DFT results

| crystal | space group | system | method | remark | ionization energy [eV] | measured |
|---|---|---|---|---|---|---|
| In2SSe | Cm | 2D form, 2 layers thick | DFT (LDA) | doubtful | 6.05 | - |
| Ge2Se3Sn (11-20) | P3m1 | slab thickness = 8.0 Å | DFT-HSE06 | - | 5.05 | - |
| GeSb4SnTe8 | C2/m | 2D form, 1L | rev-vdW-DF2 | - | 4.93 | - |
| wurtzite AlN | P63mc | (10-10) surface, 8.0 Å film | DFT (LDA) | - | 5.90 | AlN (P63mc): ionisation energy = 9.5 eV (air-exposed epitaxial film, unchanged after sputter and anneal, synchrotron ARUPS) |
| Hf2Se4Te2Zr | C2/m | 2D form, 1L | r²SCAN+rVV10 | - | 5.02 | - |
| Li-La-Bi compound Li3LaBi2 | - | (10-10)-oriented film, around 12 Å in thickness | DFT-PBEsol | - | 3.74 | - |
| 4H-SnS2 | P63mc | sheet, 5 layers | DFT (LDA) | doubtful | 6.48 | SnS2 (P-3m1): ionisation energy = 6.44 eV (single crystal, 300 K, slight surface contamination, possible band bending, XPS) |
| NaMgF3 | Pnma | (001) surface, 5.4 Å film | DFT (LDA) | - | 8.10 | - |